crystal; symmetry; theory; result; lab value
monoclinic NbTbO4; -; r²SCAN; "mass density 7.04 g/cm3; energy relative to competing phases -120 meV atom⁻¹"; -
Ca3Sc4Al5; P4/mmm; GGA-PBEsol; "mass density 2.64 g/cm3; electronic DOS g(EF) 0.45 per eV per atom"; -
rhombohedral CsTaB2O6; R-3m; r²SCAN; "mass density 5.01 g/cm3; energy relative to competing phases 19 meV atom⁻¹; crystal binding energy relative to isolated atoms 6.58 eV/atom"; -
NbOCl3; Imm2; r2SCAN+D4; "mass density 2.90 g/cm3; energy relative to competing phases 8 meV atom⁻¹"; NbOCl3 (P42/mnm): density = 3.05 g/cm³
monoclinic Ti2K2O5; C2/m; r2SCAN+rVV10; "mass density 3.05 g/cm3; energy relative to competing phases 12 meV atom⁻¹; crystal binding energy relative to isolated atoms 5.83 eV/atom"; -
Na2ZnGaH2; P4mm; r²SCAN; "mass density 2.84 g/cm3; crystal binding energy relative to isolated atoms 1.94 eV/atom; electronic DOS g(EF) 0.211 per eV per atom"; -
rhombohedral Sn2PbGeS4; R3m; r²SCAN; "mass density 5.46 g/cm3; energy relative to competing phases 118 meV atom⁻¹; crystal binding energy relative to isolated atoms 3.51 eV/atom"; -
half-Heusler BiAuCa; -; r²SCAN; "mass density 8.99 g/cm3; energy relative to competing phases -118 meV atom⁻¹; crystal binding energy relative to isolated atoms 3.41 eV/atom; electronic DOS g(EF) 0.09 per eV per atom"; -
trigonal TiScNCl2; P3m1; r2SCAN+rVV10; "mass density 3.69 g/cm3; energy relative to competing phases 100 meV atom⁻¹; crystal binding energy relative to isolated atoms 5.44 eV/atom; electronic DOS g(EF) 0.19 per eV per atom"; -
orthorhombic ZrRb2S4; Pbca; r2SCAN+rVV10; "mass density 3.35 g/cm3; energy relative to competing phases -17 meV atom⁻¹; crystal binding energy relative to isolated atoms 4.38 eV/atom"; -
trigonal HfPtPdS6; P312; optB86b-vdW; "mass density 5.99 g/cm3; energy relative to competing phases 109 meV atom⁻¹"; -
tetragonal MnLi2Br4; I-4; r2SCAN+U; "mass density 3.24 g/cm3; energy relative to competing phases 35 meV atom⁻¹"; -
tetragonal Sn4IrHf; P4/nbm; GGA-PBEsol; "mass density 10.88 g/cm3; electronic DOS g(EF) 0.61 per eV per atom"; -
tetragonal Ba2GeSb4S10; P4_2/mbc; r2SCAN+rVV10; "mass density 4.35 g/cm3; energy relative to competing phases -5 meV atom⁻¹; crystal binding energy relative to isolated atoms 3.88 eV/atom"; Ba2GeSb4S10 (tetragonal): density = 4.395 g/cm³ (calculated from X-ray cell)
orthorhombic ICl; Aem2; r2SCAN+D4; "mass density 3.87 g/cm3; energy relative to competing phases 44 meV atom⁻¹"; ICl (β, P21/c): density = 3.66 g/cm³ (273 K)
rhombohedral Mg4YbS5; R-3m; r²SCAN; "mass density 3.86 g/cm3; energy relative to competing phases 30 meV atom⁻¹; crystal binding energy relative to isolated atoms 4.17 eV/atom"; -
trigonal InTe; P-3m1; r2SCAN+rVV10; "mass density 5.63 g/cm3; energy relative to competing phases -36 meV atom⁻¹; crystal binding energy relative to isolated atoms 3.01 eV/atom"; InTe (tetragonal, I4/mcm): density = 6.29 g/cm³
tetragonal VO5P; P4/nmm; r2SCAN+rVV10; "mass density 3.38 g/cm3; energy relative to competing phases 21 meV atom⁻¹; crystal binding energy relative to isolated atoms 5.70 eV/atom"; -
monoclinic WO3; P2_1/c; r2SCAN+rVV10; "mass density 7.56 g/cm3; crystal binding energy relative to isolated atoms 6.57 eV/atom"; WO3 (triclinic, P-1): density = 7.16 g/cm³, cohesive energy = 6.3084 eV per atom (0 K)
orthorhombic AuSrTeF; Cmme; r2SCAN+rVV10; "mass density 7.72 g/cm3; crystal binding energy relative to isolated atoms 4.37 eV/atom"; -
orthorhombic MgCs2Br4; Pnma; r²SCAN; "mass density 3.60 g/cm3; energy relative to competing phases 6 meV atom⁻¹; crystal binding energy relative to isolated atoms 3.13 eV/atom"; -
monoclinic TaCaO2N; Cc; r²SCAN; "mass density 7.07 g/cm3; energy relative to competing phases 8 meV atom⁻¹; crystal binding energy relative to isolated atoms 6.77 eV/atom"; -
hexagonal MgLi2Si; P6_3/mmc; r²SCAN; "mass density 1.52 g/cm3; energy relative to competing phases 22 meV atom⁻¹; crystal binding energy relative to isolated atoms 2.64 eV/atom; electronic DOS g(EF) 0.06 per eV per atom"; -
orthorhombic GaTc4Hf; Cmmm; r²SCAN; "mass density 11.75 g/cm3; energy relative to competing phases -27 meV atom⁻¹; crystal binding energy relative to isolated atoms 6.06 eV/atom; electronic DOS g(EF) 0.37 per eV per atom"; -